Calculated properties

According to HSE06 on r2SCAN geometries, an In atom (neighbours O at 2.06, 2.09, 2.22, 2.23, 2.26 and 2.26 Å; nearest metal Ga at 3.02 Å; 2.8 Å from the defect) at interstitial H (charge +1; as a hydroxyl; nearest metals Ga at 2.5 Å, Zn at 2.7 Å, Zn at 2.7 Å, In at 2.8 Å and Zn at 2.8 Å) in a-InGaZnO₄ (cooling rate 3 K/ps) (remark: such values missed their lab check, which had only other elements; a learned potential made the glass) has a ¹¹⁵In NQCC (C_Q) of -293 MHz and an asymmetry parameter η of the electric field gradient tensor of 0.27.